rev-vdW-DF2 predicts that an ordered monolayer of the carboxylic acid C7HF5O2 (R-COOH → RCOO* + H*, R = pentafluorophenyl, H* on a surface anion) on bare (10-10)-oriented AlN surface (remark: this kind of calculation missed its lab check) has a packing density with the lowest energy per molecule (out of 2.59, 3.24 and 4.32) of 3.24 molecules/nm². rev-vdW-DF2 gives an ordered monolayer of the carboxylic acid C12H24O3 (R-COOH → RCOO* + H*, R = 11-hydroxyundecyl, H* on a surface anion) on clean monoclinic HfO2(001) (remark: this kind of calculation missed its lab check; at one density or more, includes a rearrangement of the surface) a packing density with the lowest energy per molecule (out of 2.53 and 3.79) of 2.53 molecules/nm². BEEF-vdW on rev-vdW-DF2 geometries gives an ordered monolayer of the carboxylic acid C7HF5O2 (R-COOH → RCOO* + ½ H2, R = pentafluorophenyl) on pristine Au(111) (remark: this kind of calculation missed its lab check; without the herringbone reconstruction) a packing density with the lowest energy per molecule (out of 2.75, 3.43 and 3.92) of 3.92 molecules/nm². BEEF-vdW on rev-vdW-DF2 geometries gives an ordered monolayer of the phosphonic acid C6H7O3P (R-PO(OH)2 → RPO3H* + H*, R = phenyl, H* on a surface anion) on bare ZnO(10-10) in the wurtzite structure (remark: this kind of calculation missed its lab check; at one density or more, protons moved, so the layer isn't quite the equation's product) a packing density with the lowest energy per molecule (out of 2.39, 2.98 and 3.98) of 2.39 molecules/nm². BEEF-vdW on rev-vdW-DF2 geometries predicts that an ordered monolayer of the phosphonic acid C10H6F17O3P (R-PO(OH)2 → RPO3H* + H*, R = 1H,1H,2H,2H-perfluorodecyl, H* on a surface anion) on pristine (010) surface of β-Ga2O3 (remark: this kind of calculation missed its lab check; at one density or more, protons moved, so the layer isn't quite the equation's product; at one density or more, includes a rearrangement of the surface) has a packing density with the lowest energy per molecule (out of 1.46 and 2.91) of 1.46 molecules/nm². BEEF-vdW on rev-vdW-DF2 geometries gives an ordered monolayer of the phosphonic acid C10H6F17O3P (R-PO(OH)2 → RPO3H* + H*, R = 1H,1H,2H,2H-perfluorodecyl, H* on a surface anion) on bare monoclinic ZrO2(001) (remark: this kind of calculation missed its lab check; at one density or more, protons moved, so the layer isn't quite the equation's product; at one density or more, includes a rearrangement of the surface; at one density or more, the reference surface relaxed to a lower form) a packing density with the lowest energy per molecule (out of 1.86, 2.48 and 3.73) of 1.86 molecules/nm². optB88-vdW on rev-vdW-DF2 geometries predicts that an ordered monolayer of the sulfonic acid C8H18O3S (R-SO3H → RSO3* + H*, R = octyl, H* on a surface anion) on bare (10-10)-oriented GaN surface (remark: this kind of calculation missed its lab check) has a packing density with the lowest energy per molecule (out of 2.43, 3.04 and 4.06) of 3.04 molecules/nm². rev-vdW-DF2 predicts that an ordered monolayer of the sulfonic acid C12H26O3S (R-SO3H → RSO3* + ½ H2, R = dodecyl) on bare NiAl(110) (remark: this kind of calculation missed its lab check) has a packing density with the lowest energy per molecule (out of 3.46 and 4.33) of 4.33 molecules/nm².